{"formula": "HCOOH* → HCOO* + H* on Mo(110) already carrying 2.7 × 10¹⁴ CH2CHCH2/cm²", "case": "A = 1.12 nm²", "xc": "harmonic transition-state theory on rev-vdW-DF2", "remark": "this method missed its lab check on clean surfaces' barriers; further bonds break past the saddle", "log10 of the forward rate constant in s⁻¹ (200 °C)": 10.7, "log10 of the forward rate constant in s⁻¹ (300 °C)": 11.1, "log10 of the forward rate constant in s⁻¹ (400 °C)": 11.4, "log10 of the backward rate constant in s⁻¹ (300 °C, per site at unit coverages)": -0.9}
{"formula": "CH3C* → CH3* + C* on Al/Ru-terminated RuAl(110)", "xc": "harmonic transition-state theory on rev-vdW-DF2", "remark": "this method missed its lab check on barriers", "log10 of the forward rate constant in s⁻¹ (200 °C)": -4.5, "log10 of the forward rate constant in s⁻¹ (300 °C)": -1.5, "log10 of the forward rate constant in s⁻¹ (400 °C)": 0.7, "log10 of the backward rate constant in s⁻¹ (300 °C, per site at unit coverages)": 2.9}